Calculated properties

Crystal; Symmetry; System; Method; Remark; Result
zinc-blende GaP; F-43m; Cd on Ga's site next to Te on P's site, charge 0, atom: Cd with 3 P at 2.46 Å and 1 Te at 2.78 Å, part of the defect; r2SCAN ΔSCF; "such values missed their lab check, which had only other elements; one k-point can split like atoms by about 0.3 eV"; "Cd 3d core-level shift with respect to Cd_Ga in the -1 charge state 0.55 eV; initial-state Cd 3d binding-energy shift with respect to the Cd_Ga defect with charge -1 0.52 eV; core-hole screening contribution to the Cd 3d binding-energy shift with respect to substitutional Cd_Ga with charge -1 0.03 eV"
monoclinic HfO₂; -; vacancy–W complex (Va_O–W_Hf), charge +1, spin 1/2, on the O site with 4 Hf at a mean 2.20 Å, about C1 symmetry, nucleus: W with 6 O at 1.94 to 2.21 Å, part of the defect and with the most spin; DD-PBE0 on HSE06 geometries; "transition-metal guests' couplings missed their lab check; the orbital term is left out, and may be large; the isotropic part lacks core polarization"; anisotropic ¹⁸³W hyperfine coupling constant b (A∥ = a + 2b) -32.0 MHz